| compound | case | theory | effective coordination of Eu atoms | mean Eu bond length [Å] | effective coordination of Hf atoms | mean Hf bond length [Å] | effective coordination of Zr atoms | mean Zr bond length [Å] |
|---|---|---|---|---|---|---|---|---|
| polar Pca2₁ phase of Hf$_{0.5}$Zr$_{0.5}$O$_{2}$ with 12.5 cat.% Eu and compensating vacancies on 3.12% of O sites | stress-free, Hf$_{14}$Zr$_{14}$Eu$_{4}$O$_{62}$ SQS supercell, one configuration | r²SCAN+rVV10 | 6.8 | 2.331 | 6.5 | 2.123 | 6.5 | 2.143 |